optB88-vdW//r2SCAN+rVV10 gives a full inhibitor layer of trichloro(propyl)silane (bound by Si(nPr)Cl3 → SiC3H7Cl2* + Cl*) on bare Cu(111) (1.48 nm² cell, 2.0 molecules per nm²) (remark: r2SCAN+rVV10 missed its lab check on layers' densities and losses) a mean per-molecule reaction energy (ΔE) of -1.20 eV and a ΔE_r of re-attaching the weakest-held molecule of -1.27 eV.
optB88-vdW//r2SCAN+rVV10 gives a full inhibitor layer of (dimethylamino)dimethyl(3,3,3-trifluoropropyl)silane (bound by SiMe2(C2H4CF3)(NMe2) + H* → SiC5H10F3* + C2H7N) on amorphous SiO2 surface with an OH density of 4.1 nm⁻² (A = 1.45 nm², θ = 2.1 molecules nm⁻²) (remark: r2SCAN+rVV10 missed its lab check on layers' densities and losses; one patch of a glass that a learned potential made; the slab has a lower form) a mean per-molecule reaction energy (ΔE) of -1.29 eV and a ΔE_r of re-attaching the weakest-held molecule of -1.40 eV.
optB88-vdW//r2SCAN+rVV10 gives a full inhibitor layer of (dimethylamino)trimethylsilane (bound by SiMe3(NMe2) → SiC3H9* + C2H6N*) on W(110), with half a layer of O in threefold hollows (2×1) (1.70 nm² cell, 1.2 molecules per nm²) (remark: r2SCAN+rVV10 missed its lab check on layers' densities and losses; sensitive to the site) a mean per-molecule reaction energy (ΔE) of -1.73 eV and a ΔE_r of re-attaching the weakest-held molecule of -1.62 eV.